DFT results

PET-OMAD-S (machine-learned potential) predicts that Ti4GaSn in P-6m2 has a formation energy of -0.4 eV per atom.

HSE06 gives V_Sb× in ScAg2Sb in No. 123 (supercell size: 32 atoms, reference: pure elements) (remark: doubtful: it includes the strain energy of another functional's geometry) a formation energy of 2.7 eV.

rVV10 gives CaGeSeO6 in No. 149 a mean electron effective mass of 0.52 electron masses.

HSE06 predicts that the (110) surface of Al2GeSe in I-42d (8.1 Å film) has a calculated band gap of 1.4 eV.

SevenNet-l3i5 (machine-learned potential) gives Rb2PdH4 in No. 136 a shear modulus (Hill average) of 5.88 GPa, a Young's modulus (Hill average) of 15.66 GPa, an elastic constant C11 of 24.28 GPa, an elastic constant C12 of 14.33 GPa, an elastic constant C13 of 9.94 GPa and an elastic constant C33 of 23.65 GPa.

HSE06 gives CaAu6Zn6 in No. 12 a density of states within about 0.4 eV of the Fermi level of 0.251 states/eV per atom.

BEEF-vdW gives N_O in La2O in No. 123 (1 out of 8) (remark: doubtful: it includes the strain energy of another functional's geometry) a substitution energy of 3.1 eV.

r2SCAN predicts that a fluorite-type PtSn2(110) slab in No. 225 (t_film = 9.1 Å) has a surface energy of 0.6 J/m².

LDA gives a sheet of Ga4S3Te3 in Cm (2 layers) a density of states within about 0.2 eV of the Fermi level of 0.145 states/eV per atom.

PBEsol predicts that the (11-20) surface of AuIn4Sb in R-3m (6.9 Å film) has a work function of 4.1 eV.

optB88-vdW predicts that Bi_Hg in ordered Mg0.5Hg0.5O in No. 166 (1 out of 13) (remark: doubtful: the moment doesn't fit the electron count, so bands are partly filled on this k-mesh) has a net spin moment of the cell of 0.754 μB and a largest spin moment on one atom of 0.295 μB.

SCAN+rVV10 gives a MgY2Sc(110) slab in No. 99 (t_film = 9.9 Å) a work function of 3.2 eV.